First-principles data

## the reaction CH3CH2I* → CH2CH2I* + H* on Ru(0001) precovered with 5.9 CH3 per nm², 1.02 nm² cell
harmonic transition-state theory on r2SCAN+rVV10//rev-vdW-DF2 results
remark: the same calculation in rev-vdW-DF2 missed its lab check on clean surfaces' barriers; any barrier to entering the layer is left out; the saddle is mainly another motion than the bond's breaking; further bonds break past the saddle
log10 of the reactive uptake coefficient at 300 °C, excluding site blocking by the layer: 0.0

## intermediate of the gas-phase reaction SiCl(CH3)3 + Si(NH2)(OSiH3)3 → Si(CH3)3(NHSi(OSiH3)3) + HCl, singlet, whose only reacting bonds are the old H-N and the new Si-N; second reactant: a molecular model of an amino group on oxide; surface modeled: silicon oxynitride
ωB97M-V//ωB97X-D3(BJ) results
remark: not checked against measurements
relative enthalpy at 298 K (vs. separated reactants): 17.2 kJ mol⁻¹

## Langmuir–Hinshelwood step cyclo[CH(O)CH<sub>2</sub>CH<sub>2</sub>CHCHCH<sub>2</sub>CH<sub>2</sub>CH](a) + O(a) → cyclo[C(O)CH<sub>2</sub>CH<sub>2</sub>CHCHCH<sub>2</sub>CH<sub>2</sub>CH](a) + OH(a) over Cu(111)
harmonic transition-state theory on optB88-vdW//rev-vdW-DF2 results
remark: the same calculation in rev-vdW-DF2 missed its lab check on barriers
log10 of the forward rate constant in s⁻¹ at 200 °C, per site at unit coverages: 5.2
log10 of the forward rate constant in s⁻¹ at 300 °C, per site at unit coverages: 6.6
log10 of the forward rate constant in s⁻¹ at 400 °C, per site at unit coverages: 7.7
log10(k<sub>rev</sub>/s⁻¹) at 300 °C, per site at unit coverages: -2.0

## titanium (P6<sub>3</sub>/mmc), substitutional Pd solute on the Ti site at the (0001) deformation fault (I2)
DFT-r2SCAN results
remark: this method missed its lab check; this method probably overstates the magnetism
change in fault energy per 1% of sites, estimated for a dilute random solid solution: -18.6 mJ/m²

## gaseous AlH2(NMe3), name: dihydrido(trimethylamine)aluminium
CCSD(T)//ωB97X-D3(BJ) results
remark: not checked against measurements
ionization energy without geometry relaxation: 6.12 eV
IP_ad: 5.22 eV
AEA: 0.26 eV
vertical electron detachment energy of the anion: 0.64 eV

## boron carbide (Cm), tungsten interstitial
DD-RSH-CAM results
distance between W and its nearest neighbor C in the +2 charge state: 1.92 Å
distance between W and its nearest neighbor B in the +1 charge state: 1.98 Å
distance between W and its nearest neighbor B in the 0 charge state: 1.97 Å
distance between W and its nearest neighbor B in the -1 charge state: 1.99 Å
distance between W and its nearest neighbor B in the -2 charge state: 2.00 Å
distance between W and its nearest neighbor B in the -3 charge state: 1.98 Å

## amorphous phase of In-Ga-Zn-O with 3:1:2 cation stoichiometry, O atom (of a hydroxyl; neighbours In at 2.21 Å (which has 6 O), In at 2.21 Å (5 O), In at 2.21 Å (6 O); H at 0.999 Å; 1.0 Å from the defect) at interstitial H (charge +1; as a hydroxyl; nearest metals Ga at 2.4 Å, In at 2.6 Å, In at 2.6 Å, Zn at 2.7 Å and In at 2.8 Å)
HSE06 on r2SCAN geometries results
remark: such values missed their lab check; a learned potential made the glass
nuclear quadrupole coupling constant C_Q of ¹⁷O: -4.44 MHz
η (EFG): 0.71

## In in place of one Rh atom 2.2 Å below the stepped Rh(211) surface
BEEF-vdW on rescaled rev-vdW-DF2 geometries results
remark: the same calculation in rev-vdW-DF2 missed its lab check on pure metals
substitution energy of In for Rh (In referenced to gas-phase InH<sub>3</sub> minus 3/2 H<sub>2</sub>, Rh to solid Rh): -2.54 eV
energy of segregation from the corresponding site 4.5 Å deep to this site (negative if favorable): -0.36 eV

## a-GaZnO (Ga:Zn = 1:2), O atom (bonded to 4 Zn; 2.78 Å from the defect) at interstitial H (charge -1; as H on metal; nearest metals Zn at 1.7 Å, Zn at 1.7 Å, Zn at 2.8 Å, Ga at 2.8 Å and Zn at 3.1 Å)
DFT-r2SCAN results
remark: such values missed their lab check; a learned potential made the glass; usually not the lowest form at this charge
nuclear quadrupole coupling constant C_Q of ¹⁷O: 2.94 MHz
η (EFG): 0.62

## lone palladium atom on a free-standing one-layer 1T-PtSe<sub>2</sub> membrane with two Se vacancies, one in each face and as near each other as possible
r2SCAN+rVV10 results
remark: not checked against measurements; leaving the opening costs more
barrier to cross the sheet from its landing position: 1.84 eV

## bare W(110), reaction C6H6N* + H2O → aniline + OH* at a full inhibitor layer of aniline (bound by aniline → C6H6N* + ½ H2; 2.0 per nm²), 1.48 nm² cell
optB88-vdW//r2SCAN+rVV10 results
remark: r2SCAN+rVV10 missed its lab check on layers' densities and losses
energy change of reaction from isolated reactants to adsorbed products: -1.08 eV
reaction energy between isolated reactants and isolated products: 1.14 eV
desorption energy of the gaseous by-product: 2.23 eV

## Mg3Au (P63/mmc), r2SCAN structure
LAK + Boltzmann transport with a constant mean free path results
remark: the same calculation in r2SCAN missed its lab check
295 K Hall concentration (unsigned, from the mean Hall coefficient): 2.53 ×10²² cm⁻³
Hall mobility at 295 K divided by the mean free path in nm: 1.69 cm² V⁻¹ s⁻¹

## the reaction SiO* → O* + Si* on Si-terminated NbSi2(10-12)
harmonic transition-state theory on RPBE//rev-vdW-DF2 results
remark: the surface itself rearranges
decadic logarithm of the forward rate coefficient in s⁻¹ at 200 °C: 8.5
decadic logarithm of the forward rate coefficient in s⁻¹ at 300 °C: 9.2
decadic logarithm of the forward rate coefficient in s⁻¹ at 400 °C: 9.8
log10(k<sub>rev</sub>/s⁻¹) at 300 °C, per site at unit coverages: 6.3
log10 of the fraction of gas-phase collisions with the surface that lead to reaction at 300 °C: 0.0

## (La, Nb) co-doped monoclinic ZrO<sub>2</sub> (P21/c) with 3.12% La and 3.12% Nb on the cation sites, zero pressure, one Zr<sub>30</sub>LaNbO<sub>64</sub> SQS
r2SCAN+rVV10 results
unit-cell angle β: 98.9 degrees
cell volume per cation: 35.22 Å3

## α-Si3N4 (P31c), interstitial P
DFT-r2SCAN results
Bader charge of the P atom in charge state +3: 1.67 e
Bader charge of the P atom in charge state +2: 1.08 e
Bader charge of the P atom in charge state +1: 0.50 e
Bader charge of the P atom in charge state 0: -0.01 e
Bader charge of the P atom in charge state -1: -0.49 e
Bader charge of the P atom in charge state -3: -1.84 e

## low-density amorphous structure of InGaZnO<sub>4</sub> at 5.53 grams per cubic centimetre, Zn atom (bonded to 5 O; 3.57 Å from the defect) at an O vacancy holding one H (charge -1; as H on metal; the missing O was bonded to 2 In and 1 Zn; nearest metals In at 2.0 Å, In at 2.1 Å, Zn at 2.7 Å, Zn at 3.5 Å and In at 3.6 Å)
DFT-r2SCAN results
remark: not checked against measurements; a learned potential made the glass; it may ionize in a larger cell; metals trap two of the electrons, and in HSE06 such forms are almost never as stable as charge +1; without the cell's charged background, about 0.2 eV higher per unit of positive charge; with the core hole its sign may differ
Zn 1s binding energy shift in the initial-state approximation, relative to the Zn mean in the pristine film: 0.11 eV
Zn 1s binding energy shift in the initial-state approximation, relative to the same atom without the defect: 0.10 eV